| Formula | Space group | Case | Method | Result |
|---|---|---|---|---|
| U2SiGeO8 | I-4 | N substituting for O (next to 1 Ge), 12.5% N | PBEsol | cell length a 5.002 angstrom; cell parameter along the c axis 10.91 angstrom; mean distance between the dopant and the closest atom 1.805 angstrom; atomic volume change ΔΩ/Ω_0 -1.597 % |
| Rb4Au2SbBi | Amm2 | manganese replacing gold (MnAu), 1 in 8 | r2SCAN | cell length a 6.902 angstrom; b lattice parameter 11.11 angstrom; cell parameter along the c axis 8.096 angstrom; mean dopant-site bond length (CN = 2) 2.687 angstrom; atomic volume change ΔΩ/Ω_0 -0.290 % |
| Ba4LaRu3O12 | C2/m | Mn substituting for Ru (site 1 of 2), 1 in 6 | r2SCAN | cell length a 10.26 angstrom; b lattice parameter 5.919 angstrom; cell parameter along the c axis 10.73 angstrom; mean dopant-site bond length (CN = 6) 1.930 angstrom; atomic volume change ΔΩ/Ω_0 -0.412 % |
| Hf3S5Te | P3m1 | iodine replacing sulfur (IS) (site 3 of 5), 1 in 20 | r2SCAN+D3(BJ) | cell length a 3.683 angstrom; cell parameter along the c axis 18.50 angstrom; mean dopant-site bond length (CN = 3) 2.949 angstrom; atomic volume change ΔΩ/Ω_0 2.088 % |